First-principles data

Formula	Space group	Case	Method	Remark	Surface energy [J/m2]
CuAg4 (001)	C2/c	6.9 Å film	DFT-PBEsol	-	1.05
In2IrBa (110)	Cmcm	12.3 Å film	DFT-PBEsol	-	1.00
Sc6N5 (110)	C2/m	13.6 Å film	DFT-r2SCAN	-	2.22
Ga5Co2Ba (010)	Immm	17.2 Å film	PET-OMat-S (machine-learned potential)	-	0.79
Ru5Cr (010)	Cm	5.3 Å film	PET-OMat-S (machine-learned potential)	-	3.02
AlSb	Cm	(010) surface, 4.8 Å film	DFT-r2SCAN	doubtful: it includes the strain energy of another functional's geometry	0.43
LaAl2C2	P-3m1	(10-11) surface, 5.5 Å film	vdW-DF3-opt1	doubtful: it includes the strain energy of another functional's geometry	1.47
HgCdTe2 (001)	Pnma	12.0 Å film	DFT-PBEsol	-	0.28
Pd2La2Ca (101)	P4/mbm	12.7 Å film	WC	doubtful: it includes the strain energy of another functional's geometry	1.18
BaPt4Al4	I4/m	(101) surface, 8.2 Å film	PET-MAD-S 1.6 (machine-learned potential)	-	1.50
AlGa3Co4 (110)	P4/mmm	10.0 Å film	DFT-HSE06	doubtful: it includes the strain energy of another functional's geometry	1.92
ScAgSn	P-6m2	(11-20) surface, 11.7 Å film	DFT-HSE06	doubtful: it includes the strain energy of another functional's geometry	1.05
Al2PSb	I-42d	(110) surface, 8.2 Å film	r²SCAN+D3(BJ)	-	0.93
RuTaTi4 (010)	C2/m	6.7 Å film	DFT-r2SCAN	-	2.26
SnGa8 (110)	I4/mmm	6.1 Å film	DFT-r2SCAN	-	0.54
VMgO3 (110)	Cmcm	14.0 Å film	DFT-PBEsol	-	1.19